DFT results

## KBe2BO3F2 [R32, rhombohedral], neutral oxygen interstitial, 36-atom cell, from the pure elements
MACE-MPA-0+D3(BJ) (machine-learned potential) results
defect formation energy: 1.8 eV

## MgW, (100) film, about 12 Å thick, with Zn for the outermost Mg
DFT-PBE results
density of states within about 0.2 eV of the Fermi level: 0.701 states/eV per atom

## Sn2GeS2Se4, neutral Ge-on-Sn antisite (next to 3 S and 3 Se) in a sheet, 27-atom cell
DFT-r2SCAN results
remark: doubtful
electron affinity: 5.4 eV

## ordered Sc0.75In0.25N [Cmmm, orthorhombic], carbon dopant on a nitrogen site (next to 2 In and 4 Sc), 1 in 16
DFT-r2SCAN results
remark: doubtful: the moment doesn't fit the electron count, so bands are partly filled on this k-mesh
net spin moment of the cell: 0.829 μB
largest spin moment on one atom: 0.255 μB

## Sc3In2AlN6 [P2/m, monoclinic]
DFT-r2SCAN results
volume: 11 Å³ per atom

## ordered Mg0.75Cd0.25O [P-43m, cubic]
SevenNet-l3i5+D3(BJ) (machine-learned potential) results
bulk modulus: 113 GPa

## Ti2VW3N6 [Imm2]
DFT-r2SCAN results
volume: 10 Å³ per atom

## SnIrO4 (110) surface [I41md, tetragonal], 9.3 Å film
DFT-PBEsol results
remark: doubtful: the gap is so narrow that the bands may be crossed or inverted
calculated band gap: 0.1 eV

## bismuth pentafluoride (BiF5) [I4/m, tetragonal], neutral fluorine monovacancy (1-fold site), 24-atom cell
DFT (LDA) results
net spin moment of the cell: 1 μB
largest spin moment on one atom: 0.266 μB

## HfTiSi2 [Pmc21], (110) surface, 9.0 Å film
DFT-PBE results
surface energy: 2.1 J/m²

## 4H-cadmium(II) iodide
r2SCAN+rVV10 results
remark: doubtful: it includes the strain energy of another functional's geometry
energy of formation: -1.0 eV per atom
expt.: CdI2 (CdI2 type, P-3m1): formation enthalpy = -204 kJ/mol, or -0.705 eV/atom

## Al2Cu, (101) film, about 10 Å thick, with Ir for the outermost Cu
PW91 results
work function: 4.6 eV